{"formula": "anti-CdI2-type Ti2O", "sg": "P-3m1", "case": "(01-11) surface", "xc": "DFT-PBEsol", "surface energy per unit area [J/m^2]": 1.78}
{"formula": "Pd1 Se1", "sg": "P42/mbc, No. 135", "case": "Cu_i defect", "xc": "the study of a defect (r²SCAN, against HSE06's band edges)", "ΔHf of the defect at EF = E_VBM + Eg/2 in its most favorable growth limit [eV]": 0.04, "energy to form the interstitial from its elemental reservoir at a mid-gap Fermi level [eV]": 0.02}
{"formula": "In2 La5", "sg": "Ibam, No. 72", "xc": "a learned potential, harmonic, on a structure that the potential relaxed and DFT didn't", "lowest zone-center optical phonon frequency (MLIP, imaginary shown as negative) [1/cm]": 21, "ML-potential frequency of the top Gamma-point phonon excluding the LO shift [1/cm]": 136, "lowest phonon frequency at cell-doubling wavevectors from a machine-learning potential (negative if imaginary) [1/cm]": 16, "wavenumber of the largest imaginary mode from a machine-learned force field (written as negative, 0 if absent) [1/cm]": 0, "maximum phonon frequency (machine-learning potential) [1/cm]": 139, "mean phonon frequency ⟨ω⟩ (MLIP) [1/cm]": 79}
{"formula": "Fe3Co4Ge", "sg": "P4/mmm", "xc": "DFT-r2SCAN", "volume per atom [Å³ per atom]": 11.6}